compound & system & method & remark & reaction energy ΔE for taking up the ligand [eV] \\
\hline
fluorinated alpha-Al2O3(0001), 10.2 F/nm² & reaction Al* + F* + Hhfac(g) → Al(hfac)* + HF(g) at a top Al atom (originally bonded to 3 F and 3 O), on a reconstructed surface, cell area 1.37 nm² & RPBE//r2SCAN+rVV10 & not checked against measurements; the starting site has a lower form; the surface has many rebuilt forms, and lower ones may exist & 0.11 \\
uncovered monoclinic HfO2 (-111) & reaction Hf(SCH3)* + CH3SH(g) → Hf(SCH3)2* + H* (on O) at a top Hf atom (originally bonded to 6 O), surface area of 1.31 nm² per cell & RPBE//r2SCAN+rVV10 & not checked against measurements & -0.20 \\
surface site with coordination number 5 on α-AlF3(01-12) & reaction Al* + F* + Al(CH3)3(g) → Al(CH3)* + AlF(CH3)2(g) at a top Al atom (originally bonded to 5 F), surface area of 1.92 nm² per cell & rev-vdW-DF2//r2SCAN+rVV10 & not checked against measurements; a state may be metastable & 0.63 \\
F-terminated wurtzite ZnO(10-10) with 11.9 F/nm² & reaction Zn* + F* + HBr(g) → ZnBr* + HF(g) at a top Zn atom (originally bonded to 4 F and 1 O), surface area of 1.34 nm² per cell & r2SCAN+rVV10 & not checked against measurements; the surface is metastable, as it has a lower form & -0.77 \\
HfF4(100) & reaction HfI3* + F* + HI(g) → HfI4* + HF(g) at a top Hf atom (originally bonded to 6 F), surface area of 1.52 nm² per cell & rev-vdW-DF2//r2SCAN+rVV10 & not checked against measurements & 0.92 \\
HfF4(100) & reaction Hf(SCH3)* + F* + CH3SH(g) → Hf(SCH3)2* + HF(g) at a top Hf atom (originally bonded to 6 F), surface area of 1.52 nm² per cell & HSE06-D3(BJ)//r2SCAN+rVV10 & not checked against measurements; a state may be metastable & 0.66 \\
fluorinated (-111) facet of m-ZrO2 carrying 18.0 F per square nanometre & reaction Zr(OCH3)* + F* + Si(CH3)3(OCH3)(g) → Zr(OCH3)2* + SiF(CH3)3(g) at a top Zr atom (originally bonded to already come out onto the surface, 6.4 Å from its site, and has 6 F), on a reconstructed surface, cell area 1.33 nm² & r2SCAN+rVV10 & not checked against measurements; includes a rearrangement of the surface; the surface has many rebuilt forms, and lower ones may exist; the surface is metastable, as it has a lower form & -0.57 \\
uncovered monoclinic ZrO2 (-111) & reaction Zr* + Hdmae(g) → Zr(dmae)* + H* (on O) (dmae = 2-dimethylaminoethoxide) at a top Zr atom (originally bonded to 6 O), surface area of 1.33 nm² per cell & HSE06-D3(BJ)//r2SCAN+rVV10 & not checked against measurements & -2.58 \\
GaF3(01-12) (5-fold-coordinated site) & reaction Ga* + F* + Ga(NMe2)3(g) → Ga(NMe2)* + GaF(NMe2)2(g) at a top Ga atom (originally bonded to 5 F), surface area of 2.01 nm² per cell & r2SCAN+rVV10 & not checked against measurements; a state may be metastable; a structure isn't fully relaxed; its electronic state is in doubt & 0.75 \\
F-terminated bixbyite In2O3(111) (3.4 F nm⁻²) & reaction InH* + F* + H2(g) → InH2* + HF(g) at a top In atom (originally bonded to 3 O and 3 F), surface area of 1.78 nm² per cell & ωB97M-V//r2SCAN+rVV10 & not checked against measurements; a state may be metastable & 1.61 \\
β-ZrF4 (100) surface & reaction Zr* + F* + SiH4(g) → ZrH* + SiH3F(g) at a top Zr atom (originally bonded to 6 F), surface area of 1.54 nm² per cell & r2SCAN+rVV10 & not checked against measurements & 1.21 \\
NiCl2(10-14) & reaction Ni* + dmpe(g) → Ni(dmpe)* (dmpe = 1,2-bis(dimethylphosphino)ethane) at a top Ni atom (originally bonded to 5 Cl), surface area of 1.44 nm² per cell & RPBE//r2SCAN+rVV10 & not checked against measurements & -1.15 \\